Crystal, Space group, System, lab value, Theory, Remark, Result
Sr2AlGeAs, P-1, "point defect Sn(Ge), site fraction 1/6", -, r²SCAN, -, substitutional energy -0.13 eV
HgZnSeTe, P3m1, "point defect Va(Zn)^× (next to 3 Se and 1 Te), supercell size: 32 atoms", -, HSE06, -, calculated largest energy gap near the Fermi level 0.723 eV; calculated HOMO-LUMO gap 0.000 eV
Ag3PS4, Pmn21, "point defect Co(Ag) (site 2 of 2), site fraction 1/12", -, HSE06, -, substitutional energy -0.34 eV
LaNiO3, R-3c, "Cr substituting for Ni, 1 in 8", -, HSE06, -, total spin moment ms of the cell 10 Bohr magnetons; max. atomic spin moment ms 2.097 Bohr magnetons
Pb6Te3Se2S, Pmm2, -, -, GGA-PBEsol, -, volume 30.5 Å3/atom
CaMgYZn, F-43m, -, -, r²SCAN, -, a-axis length 7.456 angstrom
Pt, I4/mmm, "point defect Au(Pt), site fraction 1/32", -, HSE06, doubtful: it includes the strain energy of another functional's geometry, substitutional energy 0.45 eV
TaPt, P4/mmm, "(110) surface, 5.9 Å film", -, LDA, -, work function Φ 4.46 eV
Au6Ag5Ge, Immm, -, -, r²SCAN, -, density of states within about 0.4 eV of the Fermi energy 0.284 states/eV per atom
Lu2MoO6, I-42m, -, -, GGA-PBEsol, -, E_f -2.91 eV per atom
Ti5Ge2Sb, I4/mcm, "point defect Sb(Ge)^×, 32-atom simulation cell, with respect to the elemental phases", -, r²SCAN, -, defect formation enthalpy ΔHf 0.69 eV
Si3C4, Imm2, "N substituting for C (site 6 of 8), 12.5% N", -, r²SCAN, -, a-axis length 2.883 angstrom; unit-cell edge length b 3.007 angstrom; c-axis length 31.45 angstrom; average distance from the impurity site to the 4 nearest atoms 2.022 angstrom; volumetric strain based on volume per atom -0.714 %
LuPdAs, P31m, "point defect Pd(i)^×, supercell size: 27 atoms", -, GGA-PBEsol, -, largest displacement of a host atom 1.089 angstrom
FrRb4H5, Immm, "point defect O(H) (site 1 of 3), site fraction 1/15", -, GGA-PBEsol, -, calculated largest energy gap near the Fermi level 2.434 eV; calculated HOMO-LUMO gap 0.000 eV
tetragonal AgGaS2, -, -, "band gap = 2.64 eV (300 K, direct, absorption)", WC, -, calculated energy band gap 0.94 eV
rutile VO2(110) surface, P42/mnm, t_film = 12.8 Å, -, r²SCAN, -, avg. NN distance rNN 1.828 angstrom; geometric slab thickness excluding atomic radii 12.38 angstrom; shortest interatomic distance d_min 1.719 angstrom